{"formula": "a-In–Ga–Zn–O with cation ratio In:Ga:Zn = 5:1:6", "case": "In atom (bonded to 5 O; 3.76 Å from the defect) at an O vacancy holding one H (charge +1; as H on metal; the missing O was bonded to 2 In and 2 Zn; nearest metals Zn at 2.2 Å, In at 2.2 Å, Zn at 2.6 Å, Zn at 2.6 Å and In at 2.7 Å)", "xc": "r2SCAN meta-GGA", "remark": "such values missed their lab check, which had only other elements; a learned potential made the glass", "nuclear quadrupole interaction constant C_Q(¹¹⁵In) [MHz]": 158, "quadrupolar asymmetry parameter ηQ": 0.88}
{"formula": "SrTiO3 (perovskite, 4 f.u. cell, 1 La in place of Sr, 1 Al in place of Ti)", "case": "lowest arrangement found, (111) film at 0% biaxial strain, space group P1, pseudocubic axes a ≤ b ≤ c, single domain at 0 K and fixed strain", "xc": "DFT-LDA", "remark": "the same calculation in r2SCAN+rVV10 missed its lab check; functionals disagree on how polar it is; for one orientation of the dopants; the cell is polar, so this may be a frozen ferroelectric's response; omits the quantum motion that keeps real SrTiO3 non-polar", "out-of-plane differential permittivity averaged over fields from −1 to +1 MV/cm": 89.3, "electric-field-induced polarisation at 1 MV/cm along the stiffer of the two film-normal directions [μC/cm²]": 6.49, "out-of-plane energy storage density at 1 MV/cm (stiffer polarity) [J/cm³]": 3.04}
{"formula": "gaseous S(O)H⁺", "case": "singlet, cation of: hydridooxosulfur", "xc": "ωB97X-D3(BJ)", "Hirshfeld charge on S [e]": 0.81, "Hirshfeld charge on O [e]": 0.02, "Hirshfeld charge on H [e]": 0.16}
{"formula": "clean cation-polar (A) GaAs(111)-2×2 surface", "case": "reaction CBr4(g) → CBr3* + Br* (dissociative adsorption; CBr3 goes to the As atom and Br to the Ga atom) at two bonded surface atoms (bare Ga and bare As), 1.66 nm² surface cell", "xc": "rev-vdW-DF2//r2SCAN+rVV10", "remark": "not checked against measurements", "ΔE_ads before reaction (negative if bound) [eV]": -0.53, "best-site reaction energy, separated reactants to product (best of the sites found) [eV]": -1.01}
{"formula": "the gas-phase dissociative electron attachment e⁻ + SOI2 → SOI + I⁻", "xc": "CCSD(T)//ωB97X-D3(BJ)", "remark": "not checked against measurements", "0 K thermochemical threshold energy [eV]": -1.94}
{"formula": "titanium trialuminide (Al3Ti)", "sg": "I4/mmm, tetragonal", "case": "ruthenium on the titanium site, TiAl3 prototype, Pearson symbol tI8", "xc": "RPBE + defect scattering theory", "remark": "not checked against measurements", "direction-averaged residual resistivity per atomic percent in the dilute limit [μΩ cm per at.%]": 33.7}
{"formula": "2H-tungsten(IV) selenide", "case": "niobium on the tungsten site, polytype 2H, measured unit-cell dimensions, charge q = -1", "xc": "r2SCAN meta-GGA", "avg. Bader charge (6 Se sites, 2.6 Å from defect center) [e]": -0.62, "avg. Bader charge (6 W sites, 3.3 Å from defect center) [e]": 1.05, "avg. Bader charge (3 Se sites, 4.1 Å from defect center) [e]": -0.56}
{"formula": "N2H4 adsorbed on F-precovered Ir(111) with 11.6 F atoms per nm²", "case": "surface cell area 1.03 nm²", "xc": "rev-vdW-DF2", "Bader charge on the adsorbate (net) [e]": 0.60, "Δφ on adsorption [eV]": -1.22, "maximum harmonic vibrational wavenumber of the adsorbate [cm^-1]": 3339}
{"formula": "single Cu adatom on a pseudomorphic Ni bilayer on Cu(100)", "xc": "transition-state theory on RPBE with PBEsol's prefactor", "remark": "not checked against measurements; the added element's arrangement is assumed", "hopping rate per path in the easiest direction at 25 °C [s⁻¹]": 4400, "hopping rate per path in the easiest direction at 100 °C [s⁻¹]": 270000, "hopping rate per path in the easiest direction at 250 °C [s⁻¹]": 3e+07, "hopping rate per path in the easiest direction at 400 °C [s⁻¹]": 4.1e+08}
{"formula": "SiCl4 adsorbed on bare CoSi2(111), ending in a Si-Co-Si trilayer", "case": "coverage 0.91 per nm², intact", "xc": "r2SCAN+rVV10", "remark": "at best metastable, as a reacted form is lower in r2SCAN+rVV10", "Bader charge on the adsorbate (net, positive for electron loss) [e]": -0.04, "ΔΦ [eV]": -0.11}
{"formula": "amorphous indium-gallium oxide (1:1 In:Ga)", "case": "O atom (bonded to 2 In and 1 Ga at 1.85 to 2.16 Å), pristine, quenched model 4", "xc": "HSE06 on r2SCAN geometries", "remark": "such values missed their lab check; a learned potential made the glass", "C_Q (e²qQ/h) of ¹⁷O [MHz]": 5.45}
{"formula": "(2×1)-reconstructed Si(100) carrying one H on every dimer atom", "case": "etch step F2(g) → F (on a further Si and a further Si) + F (on the site's own Si), with the surface's Si-Si parted (the first reaction of F2 near the Si-Si back bond of (*Si)2SiF2; once the site has reacted with 1 HF), 1.18 nm² surface cell", "xc": "r2SCAN+rVV10", "remark": "this method missed its lab check on barriers; another bond may react more easily; no saddle was found", "Ea from the initial state of the path [eV]": 0.00}
{"formula": "NiSi", "sg": "Pnma", "case": "dissolved Ru, rich limits set by the pure elements or spontaneous vacancies, ignoring other compounds", "xc": "optB86b-vdW on r2SCAN geometries", "remark": "not checked against measurements", "Ni-rich equilibrium activation enthalpy of interstitial diffusion, with its most stable site as the zero of energy [eV]": 3.53, "Si-rich equilibrium activation enthalpy of interstitial diffusion, with its most stable site as the zero of energy [eV]": 4.51}
{"formula": "Ga DB backed by three N atoms near the GaN(1-100)/SiO2 interface", "case": "0.7 Å into the GaN from interface 2, total charge 0, reaction: Ga• + H2 → Ga-H + H", "xc": "LC-ωPBE", "remark": "one path at one site in one model; a doubtful saddle; no saddle lies above both ends; not checked against measurements", "apparent reaction barrier measured from the isolated neutral dangling bond and gaseous H2 [eV]": 1.16}
{"formula": "gas-phase dissociation SiMe(NH2) → Si(NH2) + CH3", "xc": "CCSD(T)//ωB97X-D3(BJ)", "remark": "not checked against measurements", "bond dissociation energy at 0 K [eV]": 3.09}
{"formula": "CF2(ads) on clean Mo(110)", "case": "non-dissociative adsorption, θ = 0.89 nm⁻²", "xc": "vdW-DF2", "remark": "the same calculation in r2SCAN+rVV10 missed its lab check; at best metastable, as a reacted form is lower in r2SCAN+rVV10", "ΔE_ads (negative means binding) [eV]": -2.01}
{"formula": "diarsenic triselenide (As2Se3)", "sg": "C2/m, monoclinic", "case": "chromium interstitial, chemical potentials referenced to the elemental phases", "xc": "HSE06 hybrid DFT", "remark": "a lower state may be missing; a hybrid suits this metal reservoir poorly; not checked against measurements", "formation energy with the Fermi level at midgap [eV]": -0.46, "defect charge state q (EF at midgap) [e]": 2, "defect formation energy at the valence band maximum (q = +3) [eV]": -1.69, "defect formation energy at the valence band maximum (q = +2) [eV]": -1.48, "defect formation energy at the valence band maximum (q = 0) [eV]": -0.08}
{"formula": "gas-phase reaction MnCp(CO)2(OH2) → MnCp(CO)2 + H2O", "xc": "PBE0-D3(BJ)", "remark": "this method missed its lab check; a ground state's spin is unsure", "DH_298 (bond dissociation enthalpy) [kJ/mol]": 42.1, "molar reaction entropy Δ_rS_m at 298 K and 1 bar [J/(mol K)]": 163}
{"formula": "amorphous InGaZnO4", "case": "In atom (neighbours O at 2.09, 2.09, 2.21 and 2.27 Å; nearest metal In at 3.10 Å; 1.9 Å from the defect) with the most spin in its sphere at an O vacancy (charge +1; the missing O was bonded to 2 In and 1 Zn; nearest metals In at 1.9 Å, In at 2.2 Å, Zn at 2.5 Å, Ga at 3.4 Å and Ga at 3.6 Å)", "xc": "HSE06 on r2SCAN geometries", "remark": "not checked against measurements; a learned potential made the glass; this method's Ga and In couplings were 30 to 70% too small in two measured radicals; the isotropic part lacks core polarization; this form is never the stable one in HSE06", "¹¹⁵In isotropic hyperfine coupling constant [MHz]": 3733, "principal value of A(¹¹⁵In) with the smallest magnitude [MHz]": 3651, "A_mid(¹¹⁵In) (hyperfine principal value of intermediate magnitude) [MHz]": 3660, "principal value of A(¹¹⁵In) with the largest magnitude [MHz]": 3887}
{"formula": "a-In–Ga–Zn–O with cation ratio In:Ga:Zn = 2:1:3", "case": "O atom (neighbours Zn at 1.91 Å (which has 5 O), Zn at 2.01 Å (4 O), Zn at 2.04 Å (5 O), Zn at 2.09 Å (4 O); 2.38 Å from the defect) at interstitial H (charge 0; as H on metal; nearest metals Zn at 1.8 Å, Zn at 1.9 Å, Zn at 2.6 Å, Ga at 2.6 Å and Zn at 3.0 Å)", "xc": "HSE06 on r2SCAN geometries", "remark": "a learned potential made the glass; the structure isn't a minimum in HSE06; this form is never the stable one in HSE06", "integrated s spin density within the atom's PAW sphere [electrons]": 0.007, "p component of the local spin magnetization in the PAW sphere [electrons]": 0.095}
{"formula": "amorphous SiO2 surface with a coverage of 4.1 OH/nm²", "case": "etch step (*O)2Si(OH)2 + H2O(g) + NH3(g) → (*O)Si(OH)3 + *OH + NH3(g) (H2O breaking the Si-O back bond, with NH3 as the proton's relay; once the site has reacted with 1 H2O), Si center with Si-O distances of 1.61, 1.63, 1.63 and 1.63 Å before reaction, 1.63 Å bond cleaved, 1.45 nm² simulation cell", "xc": "transition-state theory on HSE06-D3(BJ)//r2SCAN+rVV10 with a ωB97M-V cluster correction", "remark": "r2SCAN+rVV10 missed its lab check on barriers; a higher saddle may lie on the way; one patch of a glass that a learned potential made; one site of one small amorphous model; the products lie above the transition state; the surface is metastable, as it has a lower form", "base-10 logarithm of the first-order rate constant in s⁻¹ for reaction of the adsorbed reactant at 25 °C": -7.6, "base-10 logarithm of the first-order rate constant in s⁻¹ for reaction of the adsorbed reactant at 250 °C": 0.8, "base-10 logarithm of the first-order rate constant in s⁻¹ for reaction of the adsorbed reactant at 600 °C": 5.4}
{"formula": "organosilicate glass (SiCOH) with CH2 as a quarter of its bridges (modelled as Si32C16O48H32)", "case": "reaction Si-O + HBr → Si-Br + H-O of one molecule with one Si-O bond, at one 1.62 Å bond picked as typical, with the attacked Si bonded to 4 O, and the leaving O to 2 Si at an angle of 136° to the bond", "xc": "r2SCAN on r2SCAN+rVV10 geometries", "remark": "barely checked against measurements; the glass is a bond-switching model; probably about 0.2 eV too low, to judge by coupled cluster on molecules; the attacked bond doesn't fully break", "relative TS energy ΔETS (w.r.t. the gas-phase reactant and guest-free glass) [eV]": 1.72, "activation energy relative to the molecule's lowest-energy state next to the bond [eV]": 1.07}
{"formula": "bare TiN(100)", "case": "reaction PhNMe2 → C8H10N* + H* (by C-H scission, on the surface's metal atoms; PhNMe2 = N,N-dimethylaniline), 1.16 nm² cell", "xc": "rev-vdW-DF2//r2SCAN+rVV10", "remark": "r2SCAN+rVV10 missed its lab check on barriers", "activation barrier from the adsorbed state [eV]": 1.70, "apparent barrier (transition state vs. separated reactants) [eV]": 0.50}
{"formula": "(100) surface of Si0.5Ge0.5 in the 2×1 reconstruction with one H at each end of every dimer", "case": "etch step (*GeH)(*Si)2SiF + HF(g) → (*GeH)(*Si)SiF2 + *SiH (HF breaking the Si-Si back bond), reactant geometry at Si: r(Si–F) = 1.62, r(Si–Si) = 2.35 and 2.36, r(Si–Ge) = 2.46 Å, scissile bond 2.36 Å, A_cell = 1.22 nm²", "xc": "RPBE//r2SCAN+rVV10", "remark": "not checked against measurements; one random arrangement of the alloy", "energy of adsorption before reaction (negative = favourable) [eV]": -0.06, "product energy relative to the separated reactants [eV]": -0.47}